First-principles data

rhombohedral AlFeBi2S6 (space group R3) was studied in HSE06 hybrid DFT, where its largest spin moment on one atom equals 3.893 μB.
tetragonal AlFeLa2O6 (space group P4/mmm) (at p = 6 GPa) was studied in WC (remark: doubtful), where its net moment equals 0.25 μB/atom.
Within GGA-PBE, monoclinic W2VNb (space group Cm) is found to have a volume of 15.9 Å³/atom.
Within GGA-PBE, hexagonal AlRu (space group P-6m2) (constrained to the RuIr lattice) (remark: doubtful) is found to have a mean Fermi velocity of 4.957 10⁵ m/s.